Computed values

[DFT-r2SCAN] In at the Σ7 (111) twist grain boundary in fcc Cu, substituting on the most open Cu site, one solute atom per 1.16 nm² (remark: this method missed its lab check): impurity segregation energy with respect to the substitutional position in bulk Cu (negative = attractive) = -0.27 eV